First-principles data

compound & space group & system & functional & remark & result & measured \\
\hline
BaPdO2 & P4/mmm & - & MACE-MPA-0 (machine-learned potential) & - & heat of formation -1.64 eV per atom & - \\
trigonal SbI₃ & - & (0001) in-plane biaxial strain of +3%, no out-of-plane cell relaxation & PBE+D3(BJ) & - & static εr 16.3 & unstrained SbI3 (R-3): static permittivity 9.1 (at 375 MHz) \\
RuCo & R-3m & - & DFT-PBEsol & - & near-Fermi-level density of states (DOS, window half-width ≈ 0.2 eV) 1.327 states/eV per atom; mean Fermi speed 4.152 10⁵ m/s; electron spin polarization in an energy window around EF -15.93 %; maximum site-projected spin moment 1.124 μ_B; relative energy E_rel (reference: P3m1 structure) 78.79 meV per atom & - \\
AuCuCl₂ & P3m1 & - & DFT-PBE & - & lowest zone-center optical phonon frequency (negative if imaginary) -55.67 cm-1 & - \\
Zr₃Mo₂N₅ & R-3m & - & SCAN & - & near-Fermi-level density of states (DOS, window half-width ≈ 0.2 eV) 0.480 states/eV per atom & - \\
Nb₆Ni₁₆Ge₇ & Fm-3m & - & DFT-PBE & - & heat of formation -0.37 eV per atom & - \\
ordered Si₀.₅Ge₀.₅ & P-3m1 & - & Tersoff (force field) & - & bulk elastic modulus 86 GPa & - \\
cubic antiperovskite Ba₃NBi & - & - & DFT-r2SCAN & - & lowest zone-center optical phonon frequency (negative if imaginary) -154.2 cm-1 & - \\
WHf₃O₈ & Cmmm & - & MACE-MPA-0 (machine-learned potential) & - & cell volume per atom 12.7 Å3/atom & - \\
YGa₃N₄ & P-6m2 & - & DFT (LDA) & doubtful: it includes the strain energy of another functional's geometry & heat of formation -0.68 eV per atom & - \\
SnGeS4 & P-3m1 & - & DFT-r2SCAN & - & theoretical energy band gap 0.72 eV & - \\
HfF2I2 & Cmmm & - & vdW-DF-C09 & - & effective mass of electrons 1.10 m₀ & - \\
LuTaS₄ & P-4m2 & - & DFT-PBEsol & without LO-TO splitting & top zone-centre optical mode 372 cm-1 & - \\
PtHg₂ & P4/mmm & [110] axis strained uniaxially by -1.5% & WC & doubtful & mean Fermi speed 9.011 10⁵ m/s & - \\
Ba₂ZrSnO₆ & P4/mmm & +1.2% (001) biaxial strain & DFT-PBE & - & cell volume per atom 15.1 Å3/atom & - \\
W2Ni3Si & P63/mmc & -1% uniaxial strain along [0001] & SevenNet-l3i5 (machine-learned potential) & - & E_strain 1.124 meV per atom; tension-positive uniaxial stress -2.954 GPa & - \\
Cd₂Zn₂Se₃Te & Pm & - & DFT-PBEsol & - & heat of formation -0.54 eV per atom & - \\
W₂MoN₃ & P-6m2 & -2% (0001) biaxial strain & PET-MAD-S 1.6 (machine-learned potential) & - & E_strain 15.13 meV per atom; average of the two in-plane principal stresses (tension taken as positive) -13.10 GPa & - \\
InAsO₄ & P3₁21 & (0001) in-plane biaxial strain of +2.4%, no out-of-plane cell relaxation & CHGNet 0.3.0+D3(BJ) (machine-learned potential) & - & E_strain 2.553 meV per atom; average of the two in-plane principal stresses (tension taken as positive) 0.801 GPa & - \\
h-ScN & P6₃/mmc & - & DFT (LDA) & - & theoretical min. direct gap 0.947 eV & ScN (rock-salt, Fm-3m): smallest direct gap 2.1 eV \\
ordered In₀.₂₅Ga₀.₇₅Te & P3m1 & +3% (0001) biaxial strain & PBE+D3(BJ) & - & E_strain 11.48 meV per atom; average of the two in-plane principal stresses (tension taken as positive) 1.951 GPa & - \\
InAlO₃ & R-3c & - & DFT-PBE & - & effective mass of electrons 0.27 m₀ & - \\
KLaHf2O6 & Fm-3m & - & DFT-PBE & - & VRH shear modulus G 96.04 GPa; E_Hill 242.3 GPa; C11 349.0 GPa; C12 79.40 GPa; C44 76.34 GPa & - \\
MgZnSn₂O₆ & R3 & - & DFT-PBE & - & mass density 6.034 g cm⁻³; nearest-neighbor distance averaged over all atoms 2.047 Å; lattice parameter a 5.326 Å; lattice parameter c 14.22 Å; average nearest-neighbor distance at the 6-coordinate Sn site 2.107 Å & - \\
GeSi₂ & C2/c & - & DFT-HSE06 & - & theoretical min. direct gap 1.111 eV & - \\
Cd₃Sn₅O₈ & Imm2 & - & PBE+D3(BJ) & - & lattice parameter a 5.508 Å; b-axis lattice constant 5.648 Å; lattice parameter c 17.69 Å; mass density 6.390 g cm⁻³; nearest-neighbor distance averaged over all atoms 2.212 Å & - \\
HgAl₂CSi & P3m1 & under 3 GPa & DFT (LDA) & - & cell volume per atom 15.9 Å3/atom & - \\
ordered Zr₀.₅Hf₀.₅O₂ & I-4m2 & +1.5% (001) biaxial strain & HSE06@PBE & - & theoretical energy band gap 5.86 eV & - \\
Be₃Cd₂Zn₂S₇ & R3m & - & DFT-PBEsol & - & theoretical energy band gap 1.73 eV & - \\
ordered In₀.₇₅Al₀.₂₅As & Cm & -0.5% (001) biaxial strain & HSE06@PBE & - & theoretical min. direct gap 0.875 eV & - \\
TiSiC₂ & R3m & +1.5% (0001) biaxial strain & DFT-PBEsol & - & theoretical min. direct gap 1.400 eV & - \\
H2SeO4 & P212121 & -0.5% uniaxial strain along [010] & DFT (LDA) & - & theoretical min. direct gap 3.586 eV & - \\